Computed values

- Sc₂O₂S (#164): PBEsol incompressibility 149 GPa